Compound  Space group  System  Functional  Remark  Result
amorphous InGaZnO$_4$  -  O atom (bonded to 1 Ga and 3 Zn; 2.26 Å from the defect) at an O vacancy holding two H (charge +2; as one H on metal and a hydroxyl; the missing O was bonded to 3 In and 1 Zn; nearest metals In at 2.0 Å, In at 2.3 Å, In at 2.4 Å, Zn at 2.4 Å and Zn at 3.0 Å)  DFT (r2SCAN)  such values missed their lab check; a learned potential made the glass  ¹⁷O QCC (C_Q) -2.61 MHz; η (EFG) 0.40
wurtzite AlN alloyed with Be and Si at 4.17% and 4.17% of the cation sites, respectively  -  stress-free, one quasi-random Al44Be2Si2N48 cell  DFT-PBEsol  the same calculation in r2SCAN+rVV10 missed its lab check  kt² 7.1 %
amorphous GaZnO_x (Ga/Zn = 1/1)  -  O atom (bonded to 4 Zn; 3.59 Å from the defect) at an O vacancy (charge 0; the missing O was bonded to 1 Ga and 2 Zn; nearest metals Ga at 1.4 Å, Zn at 1.6 Å, Zn at 2.2 Å, Ga at 3.1 Å and Ga at 3.5 Å)  DFT (r2SCAN)  such values missed their lab check; a learned potential made the glass  ¹⁷O QCC (C_Q) -2.47 MHz; η (EFG) 0.55
As_N at the 180° (21$\bar{3}$0) domain wall in wurtzite AlN  -  an IDB* with a kink every 2½ cells, whose step moves those kinks, charge 0, one defect per 82 Å² of wall  r2SCAN on r2SCAN+rVV10 geometries  not checked against measurements; a deeper place may be missing  trapping energy of the defect at the domain wall, positive if attractive 0.068 eV
bare Ru(0001)  -  reaction [C6H13S]* + Hf(NMe2)4 → NMe2* + [C6H13S]Hf(NMe2)3 (Hf(NMe2)4 = tetrakis(dimethylamido)hafnium) at a full inhibitor layer of hexanethiol (bound by HexSH → C6H13S* + ½ H2; 5.7 per nm²), 1.57 nm² cell  r2SCAN+rVV10  not checked against measurements; from a constrained structure, not a true saddle  E$_{TS}$ − E(separated reactants) 6.47 eV; activation energy from the adsorbed state 6.96 eV
dissociation of adsorbed Mo(C$_6$H$_6$) into Mo* and C$_6$H$_6$* on Mo(321)  -  -  optB88-vdW//rev-vdW-DF2  the same calculation in rev-vdW-DF2 missed its lab check; the barrier may be far too high, as the path may not begin at the reactant's lowest pose; DFT didn't follow the whole path  transition-state energy relative to the adsorbed reactant 1.01 eV
dissociative attachment process e + Te(CF$_3$)Cl → Cl + Te(CF$_3$)⁻ in the gas phase  -  -  CCSD(T)//ωB97X-D3(BJ)  not checked against measurements  thermodynamic threshold energy at 0 K -0.11 eV
amorphous In-Ga-Zn-O (In:Ga:Zn = 2:1:1)  -  Zn atom (neighbours O at 1.94, 2.04 and 2.06 Å; H at 1.65 Å; nearest metal Zn at 2.82 Å; 1.65 Å from the defect) at an O vacancy holding one H (charge +1; as H on metal; the missing O was bonded to 2 In and 2 Zn; nearest metals Zn at 1.8 Å, Zn at 2.0 Å, In at 2.3 Å, In at 2.6 Å and Ga at 3.4 Å)  r2SCAN ΔSCF  not checked against measurements; a learned potential made the glass; without the cell's charged background, about 0.2 eV higher per unit of positive charge  ΔE$_B$(Zn 2p) with respect to the pristine-film Zn average 0.83 eV
gas-phase dissociative ionization e⁻ + YCl2(NHMe) → YCl(NHMe)⁺ + Cl + 2 e⁻  -  -  B2GP-PLYP-D3(BJ)//ωB97X-D3(BJ)  not checked against measurements  thermodynamic threshold energy at 0 K 11.27 eV
bare Cu(100) surface  -  ordered monolayer of the thiol C12H26S (R-SH → RS* + ½ H2, R = dodecyl), 3.94 molecules per nm², 1 per cell  BEEF-vdW on rev-vdW-DF2 geometries  this kind of calculation missed its lab check; without the metal adatoms that real thiolates bind; such changes were mostly too negative  work function change upon coating -1.34 eV
HfO$_2$ (polar orthorhombic, Pca2_1) co-doped with La on 6.25% and Sc on 6.25% of cation sites, with charge-compensating vacancies on 3.12% of the O sublattice  -  stress-free, one quasi-random Hf28La2Sc2O62 cell, uniform polarization reversal through the tetragonal structure  HSE06 on r2SCAN+rVV10 geometries  not checked against measurements; the tetragonal structure is no minimum here, so the path may pass by others  energy barrier for polarization reversal 65.1 meV per formula unit
CuAu-I ordered As$_2$GaIn  -  Pt$_\text{Ga}$, net spin 0 μB at charge +1 and 1 μB at charge 0  hybrid DFT (HSE06)  the spin is unsure; such values missed their lab check  Franck–Condon shift d$_{FC}$ in charge state +1, from the geometry of charge state 0 0.08 eV; dimensionless Huang–Rhys coupling constant S for the defect relaxing in charge state +1 from its charge 0 geometry 5.4; effective vibrational quantum ħΩ at charge +1 along the generalized coordinate Q between charge states +1 and 0 12 meV; Franck–Condon shift d$_{FC}$ in charge state 0, from the geometry of charge state +1 0.08 eV; dimensionless Huang–Rhys coupling constant S for the defect relaxing in charge state 0 from its charge +1 geometry 5.7; effective vibrational quantum ħΩ at charge 0 along the generalized coordinate Q between charge states +1 and 0 13 meV
V_O with added H near the a-Al$_2$O$_3$/a-InGa$_3$Zn$_2$O$_8$ interface  -  5.2 Å into the amorphous Al2O3 from interface 1  hybrid DFT (HSE06)  one site in one model; a lower structure may be missing; the passivant doesn't stay bonded at the defect; not checked against measurements  E$_B$, positive when bound, relative to interstitial H 4.1 Å deep in amorphous Al$_2$O$_3$, E$_F$ = E$_{VBM}$ of amorphous InGa$_3$Zn$_2$O$_8$ 0.14 eV; binding energy (positive if bound) relative to interstitial H 4.1 Å into the amorphous Al$_2$O$_3$, Fermi level at mid-gap of amorphous InGa$_3$Zn$_2$O$_8$ 0.14 eV
sapphire (alumina)  -  v$_\text{O}$, in its lowest form at each charge  DFT (r2SCAN)  the supercell may bias an open shell's anisotropy; not checked against measurements  minimum principal component of the elastic dipole tensor, charge state +1, Fermi level at the valence band maximum (positive for expansion) -2.4 eV; intermediate principal value of the elastic dipole tensor (positive = expansive) for charge state +1, Fermi level at the VBM -0.7 eV; highest elastic dipole principal value for the defect with charge +1, Fermi level at the top of the valence band (expansion positive) 6.6 eV
GeSi3  P-4m2  interstitial Mg, an ordered alloy  DD-RSH-CAM  a lower state may be missing; a further charge may be stable; this method missed its lab check  max. stable charge state q 2 e; lowest stable charge state 0.00 e
gaseous Si(NH2)4  -  -  ωB97X-D3(BJ)  -  dipole moment 0.01 D
C dangling bond (backed by three Si, a C adatom over a second-layer C) with N in place of the C near the interface of SiO2 on the polar faces of 4H-SiC  -  0.4 Å into the amorphous SiO2 from interface 1, the Si face, (0001), of 4H-SiC against SiO2  hybrid DFT (HSE06)  one site in one model  net spin polarization N↑ − N↓ in charge state +2 0.00 μB; distance from the N atom to its nearest bonded neighbor, C, in the +2 charge state 1.618 Å; q$_{IAO}$(N), charge state +2 -0.62 e
gallium arsenide  -  Mo$_\text{i}$, neutral  hybrid DFT (HSE06)  from a small supercell, whose images affect the defect strongly  Mo self-force constant (same in all directions) 11.6 eV/Å²
the reaction 3 Rh(C2H4)2Cp(g) + 4 SiH4(g) → Rh3Si4(s) + 3 CpH(g) + 6 C2H4(g) + 13/2 H2(g)  -  -  ωB97M(2) with measured sublimation enthalpies and rev-vdW-DF2's formation energy of the solid  the same calculation in ωB97M-V missed its lab check  reaction enthalpy at 298 K -4.23 eV
interstitial H in non-crystalline In-Zn oxide of metal ratio In:Zn = 2:1  -  charge -1, as a hydroxyl whose O is bonded to Zn at 2.09 Å, In at 2.33 Å, In at 2.35 Å, with the next O 1.99 Å from H  DFT (r2SCAN)  a learned potential made the glass; this method's wavenumbers just missed their lab check  O-H stretching vibration wavenumber without anharmonic correction 3405 cm^-1; O–H bond length 0.982 Å; H Bader charge 0.58 e
interstitial O in amorphous In-Ga-Zn-O with an In:Ga:Zn atomic ratio of 1:2:1  -  at a site where it rests at charge 0 as a peroxide ion, with O bonded to Zn at 2.03 Å, In at 2.17 Å, and O bonded to In at 2.18 Å, In at 2.25 Å, In at 2.52 Å  HISS  a learned potential made the glass; not checked against measurements, and a related check on crystals missed; a single hole may be bound too weakly; one site in one model  effective two-electron correlation energy (U_eff) -0.22 eV
polar orthorhombic hafnium oxide  Pca2$_1$  v$_\text{Hf}$, charge -1, spin 1/2, about C1 symmetry, nucleus: O with 4 Hf at 2.14 to 2.29 Å, 2.48 Å from the atom with the most spin  hybrid DFT (HSE06)  the state is in doubt; the electron may be partly the host's own  oxygen-17 hyperfine interaction tensor eigenvalue closest to zero 4.22 MHz; ¹⁷O A-tensor eigenvalue of intermediate magnitude 4.32 MHz; principal component of A(¹⁷O) with the largest absolute value -8.12 MHz; core-polarization contribution to the ¹⁷O isotropic hyperfine coupling constant 3.06 MHz
gaseous MoO(NMe2)2  -  name: bis(dimethylamido)oxomolybdenum  r2SCAN-D4//ωB97X-D3(BJ)  not checked against measurements  IE_v 5.90 eV; adiabatic ionization energy 5.92 eV; adiabatic electron affinity EA_ad 0.64 eV; anion vertical electron detachment energy (VEDE) 0.76 eV
acetic acid adsorbed on α-quartz SiO2(0001) with 9.7 geminal silanols per nm²  -  coverage 0.70 per nm², intact  r2SCAN+rVV10  -  Bader charge on the adsorbate (net, positive for electron loss) 0.02 e; shift in the local vacuum level above the surface upon adsorption -0.60 eV